We ran MACE-MPA-0 (machine-learned potential) on the (100) surface of Ti3CN2 (P4/nmm) (6.0 Å film) and found that its γ_surf is 2.9 J/m^2. We ran LDA on a neutral Sn interstitial in Ti6Sn2O (P-3m1) (27-atom cell, from the pure elements) (remark: doubtful: it includes the strain energy of another functional's geometry) and found that its formation enthalpy is 2.9 eV. When the point defect Br_O (6-fold site) in SrCu2O3 (Cmmm) (1 in 18) is calculated with r2SCAN, the lattice parameter along the a axis is 3.988 Å, the unit-cell parameter b is 11.68 Å, the cell parameter along the c axis is 3.609 Å, the mean dopant-site bond length (CN = 2) is 2.265 Å and the atomic volume change ΔΩ/Ω0 is 6.184 %. We ran r2SCAN on the neutral point defect v_O (next to 2 Ru and 1 W) in RuWO5 (Amm2) (28-atom cell) and found that its average outward relaxation of the first-neighbor shell around the defect is -0.034 Å and its largest host-atom relaxation distance is 0.123 Å. We ran PBEsol on the (11-20) surface of Ca2Cu2AsSb (P-6m2) (6.4 Å film) and found that its electron affinity is 3.9 eV. We ran LDA on the (110) surface of SrCaPdGa (Amm2) (10.7 Å film) and found that its mean density of states in a window of roughly ±0.2 eV centred on EF is 0.746 states/eV per atom. When Co8Al (I4/mmm) is calculated with EAM (force field), the shear modulus (VRH average) is 50.37 GPa, the VRH Young's modulus is 136.2 GPa, the single-crystal elastic constant C11 is 242.9 GPa, the single-crystal elastic constant C12 is 81.69 GPa, the single-crystal elastic constant C13 is 136.4 GPa and the single-crystal elastic constant C33 is 185.7 GPa. When the point defect P_Se (site 5 of 5) in Hf3ZrSe5Te3 (Cm) (10% P) is calculated with HSE06+D3(BJ) (remark: doubtful: the cell isn't fully relaxed), the calculated energy gap between occupied and unoccupied states is 0.000 eV. When Ti3FeIr2 (P4/mmm) is calculated with PBEsol, the mean density of states in a window of roughly ±0.2 eV centred on EF is 0.772 states/eV per atom. When the point defect Al_Ga in Hf2Mn3Ga (P63/mmc) (1 in 6) is calculated with optB88-vdW, the mean density of states in a window of roughly ±0.4 eV centred on EF is 1.016 states/eV per atom. We ran r²SCAN+SOC on La substituting for Sc (12-fold site) in Sc3AsTe (P21/m) (1 in 18) and found that its mean density of states in a window of roughly ±0.4 eV centred on EF is 0.763 states/eV per atom. When the point defect Cu_Ag in ScAg2In (Fm-3m) (1 in 16) is calculated with r²SCAN+SOC, the mean density of states in a window of roughly ±0.4 eV centred on EF is 0.368 states/eV per atom.